First-principles data

Compound & Symmetry & System & Method & Remark & Length of lattice vector a [Å] & Length of lattice vector b [Å] & Unit-cell edge length c [Å] & Theoretical density [g/cc] & Average distance from each atom to its closest neighbor [Å] & Shortest Mn nearest-neighbour distance [Å] \\
\hline
Mn$_3$FePd$_3$Ni & Imm2, #44 & under uniaxial strain of -1.5% in the [100] direction & PBEsol & not the ground state & 3.866 & 3.920 & 14.14 & 9.281 & 2.594 & 2.565 \\